Simulation summary

Within r2SCAN+D3(BJ), C4H12F4O2Se2Sn2 in P-1 (under an applied pressure of 1 GPa) (remark: without LO-TO splitting) is found to have a highest Γ-point phonon frequency of 3186 1/cm.
Within PET-MAD-S 1.6 (machine-learned potential), Ti2W2Cu3 in P3m1 (remark: without LO-TO splitting) is found to have a highest Γ-point phonon frequency of 362 1/cm.
ordered CdSe0.8Te0.2 in R3m was studied in SevenNet-0 (machine-learned potential) (remark: without LO-TO splitting), where its highest Γ-point phonon frequency equals 176 1/cm.
NbAg2 in Immm was studied in PBEsol (remark: without LO-TO splitting), where its highest Γ-point phonon frequency equals 181 1/cm.
MgAu2Ga in Fm-3m was studied in PET-OMat-S (machine-learned potential) (remark: without LO-TO splitting), where its highest Γ-point phonon frequency equals 213 1/cm.
C6H8N2O2 in P21/c (under an applied pressure of 1.5 GPa) was studied in r2SCAN+D3(BJ) (remark: without LO-TO splitting), where its highest Γ-point phonon frequency equals 3193 1/cm.
Within MACE-MPA-0 (machine-learned potential), Ga7P2As2Sb3 in R3m (remark: without LO-TO splitting) is found to have a highest Γ-point phonon frequency of 332 1/cm.
Within PET-MAD-S 1.6+D3(BJ) (machine-learned potential), MgCd6Te7 in R3m (remark: without LO-TO splitting) is found to have a highest Γ-point phonon frequency of 280 1/cm.
TiTaMoCo in F-43m was studied in PBEsol (remark: without LO-TO splitting), where its highest Γ-point phonon frequency equals 258 1/cm.
Within GFN1-xTB (tight binding), AlB4N5 in I-4 (remark: without LO-TO splitting) is found to have a highest Γ-point phonon frequency of 936 1/cm.
NbCu2 in Immm was studied in r²SCAN (remark: without LO-TO splitting), where its highest Γ-point phonon frequency equals 229 1/cm.
Within PET-OMat-S (machine-learned potential), NiCo2Ge2 in Pmma (remark: without LO-TO splitting) is found to have a highest Γ-point phonon frequency of 329 1/cm.
CaAl2As2 in R-3m was studied in PBEsol (remark: without LO-TO splitting), where its highest Γ-point phonon frequency equals 421 1/cm.
Within r²SCAN, Ta6FeP2 in P-62m (remark: without LO-TO splitting) is found to have a highest Γ-point phonon frequency of 359 1/cm.
Within MACE-MPA-0 (machine-learned potential), LiGaGeO4 in I-4 (remark: without LO-TO splitting) is found to have a highest Γ-point phonon frequency of 749 1/cm.
Within MACE-MPA-0 (machine-learned potential), PtAuS2 in P2/m (remark: without LO-TO splitting) is found to have a highest Γ-point phonon frequency of 363 1/cm.